Computed values

ordered AlP0.6As0.4 (C2) by MACE-MPA-0 (machine-learned potential) → V/N 21.7 Å^3/atom
MgHg2ZnSe4 (R3m), [0001] axis strained by +2.4%, remaining dimensions unchanged by SevenNet-0 (machine-learned potential) → lowest q = 0 optical phonon frequency ν_opt (minus sign if imaginary) 22.64 1/cm
NbRu2Cu (P4/mmm) by HISS → Debye temperature Θ_D from the average sound velocity 446.9 K
SnGeSi (C2/m) by HSE12+SOC → computed direct band gap 0.988 eV
TaO2At (Cmcm) by HSE06+D3(BJ) → computed direct band gap 1.229 eV
VCoAs (P4/nmm) by HSE06 → computed band gap 0.00 eV
CsK2Cl3 (P-3m1) by PET-MAD-S 1.6+D3(BJ) (machine-learned potential) → V/N 33.7 Å^3/atom
La2CoSn (R3m), -0.8% biaxial strain in the (11-20) plane by PBEsol → lowest q = 0 optical phonon frequency ν_opt (minus sign if imaginary) 81.30 1/cm